Computed values

formula	system	method	remark	result
Si(001)-(2×1), bare except at the reaction site	reaction Si2H5* → SiH2* + SiH3* (decomposition of an adsorbed fragment; the group's SiH3 moves to a surface Si atom that is three or more bonds from its site, and its Si atom bonds to a surface Si atom that is bonded to its site) at neighbouring atoms of two dimers in one row (Si-Si2H5 and Si-H), surface cell area 2.36 nm²	r²SCAN+rVV10	a bare dimer is flat rather than buckled in some state	ΔZPE of reaction 0.00 eV
otherwise H-passivated Si(001)-2×1 surface	reaction Cl* + H* → HCl(g) (recombinative desorption) at neighbouring atoms of two dimers in one row (Ge-Cl and Ge-H), surface cell area 2.36 nm²	r²SCAN+rVV10	-	zero-point vibrational energy (ZPVE) correction to the reaction energy for forming the separated products -0.06 eV